DFT results

At the transition-state theory on optB88-vdW//r2SCAN+rVV10 level, the reaction [C7H5O2]* + HfCl4 → Cl* + [C7H5O2]HfCl3 at a full inhibitor layer of benzoic acid (bound by PhCOOH + OH* → C7H5O2* + H2O; 3.4 per nm²) on non-crystalline SiO2 with 4.1 surface OH groups per square nanometer (A = 1.45 nm², P = 10 Pa) (remark: not checked against measurements; one patch of a glass that a learned potential made; the slab has a lower form; with estimated vibrations) shows a kB T² d ln k_des/dT for the gaseous product at 250 °C of 1.12 eV and a base-10 logarithm of the product desorption rate constant in s⁻¹ at 250 °C of 8.8.

According to transition-state theory on rev-vdW-DF2//r2SCAN+rVV10, the reaction C4H11OSi* + H2 → SiMe3(OMe) + H* at a full inhibitor layer of methoxytrimethylsilane (bound by SiMe3(OMe) → SiC4H11O* + ½ H2; 2.5 per nm²) on clean Ru(0001) surface (A = 1.57 nm², P = 10 Pa) (remark: r2SCAN+rVV10 missed its lab check on layers' densities and losses; some of the layer's molecules broke further as it was packed) has a kB T² d ln k_des/dT for the gaseous product at 250 °C of 0.56 eV and a base-10 logarithm of the product desorption rate constant in s⁻¹ at 250 °C of 12.6.

According to transition-state theory on r2SCAN+rVV10, the reaction C2H3O2* + H2O → AcOH + OH* at a full inhibitor layer of acetic acid (bound by AcOH + OH* → C2H3O2* + H2O; 6.7 per nm²) on amorphous HfO2 with 6.7 OH per nm² (1.19 nm² cell, gas at 10 Pa) (remark: this method missed its lab check on layers' densities and losses; one patch of a glass that a learned potential made; with estimated vibrations) has a kB T² d ln k_des/dT for the gaseous product at 250 °C of 0.70 eV, a lg(A/s⁻¹), desorption of the gaseous product, T = 250 °C of 17.1 and a base-10 logarithm of the product desorption rate constant in s⁻¹ at 250 °C of 10.4.

At the transition-state theory on r2SCAN+rVV10 level, the reaction WCl4* + H2 → WHCl3* + HCl on TiN(111) with the next layer's N sites all occupied by O, H on one in three O, and the product of WCl5 reacting at O-H* to give O-WCl4* and HCl (A = 0.93 nm², P = 10 Pa) (remark: not checked against measurements; the precursor's own reaction is doubtful) shows a kB T² d ln k_des/dT for the gaseous product at 250 °C of 0.28 eV, a lg(A/s⁻¹), desorption of the gaseous product, T = 250 °C of 15.2 and a base-10 logarithm of the product desorption rate constant in s⁻¹ at 250 °C of 12.5.

At the transition-state theory on optB88-vdW//r2SCAN+rVV10 level, the reaction Mo(C6H6)2 → C12H11Mo* + H* (by C-H scission, and then H2O leaves to the gas, taking the surface's OH with it) on amorphous MoO3 with 4.1 OH per nm² (a model of molybdenum's native oxide) (1.46 nm² cell, gas at 10 Pa) (remark: not checked against measurements; a structure isn't fully relaxed; one patch of a glass that a learned potential made; other bonds change too; the path was followed in a higher electronic state) shows a kB T² d ln k_des/dT for the gaseous product at 250 °C of 0.80 eV and a base-10 logarithm of the product desorption rate constant in s⁻¹ at 250 °C of 9.2.

According to transition-state theory on optB88-vdW//r2SCAN+rVV10, the reaction O-H* + Hf(MeCp)2Me(OMe) → O-Hf(MeCp)2Me* + MeOH (Hf(MeCp)2Me(OMe) = methoxo(methyl)bis(methylcyclopentadienyl)hafnium) on Si(100)-(2×1) surface with one OH and one H per dimer and all OH groups aligned on one side of the row (A = 1.18 nm², P = 10 Pa) (remark: not checked against measurements) has a kB T² d ln k_des/dT for the gaseous product at 250 °C of 0.68 eV and a base-10 logarithm of the product desorption rate constant in s⁻¹ at 250 °C of 10.7.

According to transition-state theory on ωB97M-V//r2SCAN+rVV10, the reaction O-H* + MoO2Cl2 → O-MoO2Cl* + HCl at a full inhibitor layer of butylsilane (bound by SiH3(nBu) + H* → SiC4H11* + H2; 2.7 per nm²), less one molecule per cell, on non-crystalline Al2O3 with 7.2 surface OH groups per square nanometer (A = 1.11 nm², P = 10 Pa) (remark: not checked against measurements; one patch of a glass that a learned potential made; the separated products may be too high; the slab has a lower form; with estimated vibrations) has a kB T² d ln k_des/dT for the gaseous product at 400 °C of 0.39 eV and a base-10 logarithm of the product desorption rate constant in s⁻¹ at 400 °C of 13.1.

At the transition-state theory on rev-vdW-DF2//r2SCAN+rVV10 level, the reaction Mo(PhEt)2 → Mo(PhEt)* + PhEt (Mo(PhEt)2 = bis(ethylbenzene)molybdenum) on wz-CoO(0001) with 5.7 bridging OH nm⁻², as a model of the native oxide on cobalt (A = 1.40 nm², P = 10 Pa) (remark: not checked against measurements; this method nearly closes the oxide's gap) shows a kB T² d ln k_des/dT for the gaseous product at 250 °C of 0.54 eV and a base-10 logarithm of the product desorption rate constant in s⁻¹ at 250 °C of 12.2.

At the transition-state theory on HSE06-D3(BJ)//r2SCAN+rVV10 level, the reaction N-H* + Ir(acac)3 → N-Ir(acac)2* + Hacac (Ir(acac)3 = tris(acetylacetonato)iridium) on amorphous Si3N4 with surface densities of 4.3 NH2 and 4.3 NH per nm² (A = 2.33 nm², P = 10 Pa) (remark: not checked against measurements; its edge-sharing tetrahedra may be unusually reactive; one patch of a glass that a learned potential made; the slab has a lower form) shows a kB T² d ln k_des/dT for the gaseous product at 250 °C of 1.20 eV and a base-10 logarithm of the product desorption rate constant in s⁻¹ at 250 °C of 8.5.

According to transition-state theory on rev-vdW-DF2//r2SCAN+rVV10, the reaction C6H9* + H2 → BuCCH + H* at a full inhibitor layer of 1-hexyne (bound by BuCCH → C6H9* + ½ H2; 6.1 per nm²) on clean Cu(111) surface (A = 1.48 nm², P = 10 Pa) (remark: r2SCAN+rVV10 missed its lab check on layers' densities and losses) has a kB T² d ln k_des/dT for the gaseous product at 250 °C of 1.39 eV and a base-10 logarithm of the product desorption rate constant in s⁻¹ at 250 °C of 6.5.